Computed values

Zn_i^{0} in ZnCdO2 (space group R3m) (28-atom host supercell, chemical potentials taken from the elemental phases) was studied in DFT (PBE), where its defect formation energy equals 1.0 eV.
Within DFT (PBEsol), a neutral Te vacancy (site 3 of 7) in GeBi3SbTe7 (space group P3m1) (36-atom cell, from the pure elements) (remark: doubtful: it includes the strain energy of another functional's geometry) is found to have a defect formation energy of 1.6 eV.
V_Zn^{0} (site 2 of 4) in Zn4CdMgO6 (space group P3m1) (36-atom host supercell, chemical potentials taken from the elemental phases) was studied in SevenNet-0+D3(BJ) (machine-learned potential), where its defect formation energy equals 5.3 eV.
A neutral Bi vacancy (site 1 of 2) in BiScSTe2 (space group R3m) (30-atom cell, from the pure elements) was studied in PBE+D3(BJ), where its defect formation energy equals 1.4 eV.
V_Sn^{0} in SnSiC2 (space group P63mc) (32-atom host supercell, chemical potentials taken from the elemental phases) was studied in PET-OMat-S+D3(BJ) (machine-learned potential), where its defect formation energy equals 5.5 eV.
Within r2SCAN meta-GGA, V_Ta^{0} in Al6TaTi (space group P4/mmm) (32-atom host supercell, chemical potentials taken from the elemental phases) is found to have a defect formation energy of 1.9 eV.
Within vdW-DF-cx, W_Se^{0} (site 2 of 4) in WSSe (space group P3m1) (36-atom host supercell, chemical potentials taken from the elemental phases) (remark: doubtful: it includes the strain energy of another functional's geometry) is found to have a defect formation energy of 5.4 eV.
In_Ga^{0} in GaInO3 (space group R3c) (40-atom host supercell, chemical potentials taken from the elemental phases) was studied in DFT (PBEsol), where its defect formation energy equals 1.0 eV.
A neutral O interstitial in MgCu2 (space group Fd-3m) (24-atom cell, Cu-rich) was studied in r2SCAN meta-GGA, where its defect formation energy equals -2.1 eV.
A neutral P vacancy (next to 4 In) in In4AlP3As2 (space group Cm) (30-atom cell, from the pure elements) was studied in r2SCAN meta-GGA (remark: doubtful: it includes the strain energy of another functional's geometry), where its defect formation energy equals 2.6 eV.
Within DFT (PBEsol), V_Al^{0} in Al2GaAs3 (space group Imm2) (30-atom host supercell, chemical potentials taken from the elemental phases) is found to have a defect formation energy of 3.9 eV.
Within PET-MAD-S 1.6 (machine-learned potential), a neutral Pt vacancy in PtPd2 (space group P-3m1) (24-atom cell, Pd-rich) is found to have a defect formation energy of 1.1 eV.
Within r2SCAN meta-GGA, a neutral Pt-on-Ti antisite in B19 TiPt (space group Pmma) (32-atom cell, Ti-rich) is found to have a defect formation energy of 2.3 eV.
Within r2SCAN meta-GGA, V_Cu^{0} in Sn2InCuO6 (space group R3) (40-atom host supercell, chemical potentials taken from the elemental phases) (remark: doubtful: it includes the strain energy of another functional's geometry) is found to have a defect formation energy of 0.3 eV.
Within PW91, V_Cu^{0} in fluorite-type CuAl2 (48-atom simulation cell, Cu-rich chemical potentials) (remark: doubtful: it includes the strain energy of another functional's geometry) is found to have a defect formation energy of 1.4 eV.
Within DFT (PBE), V_Br^{0} in Cs2IBr (space group I4/mmm) ((001) biaxial strain ε = -0.8%, 32-atom cell, relative to the pure elements) (remark: doubtful: it includes the strain energy of another functional's geometry) is found to have a defect formation energy of 5.5 eV.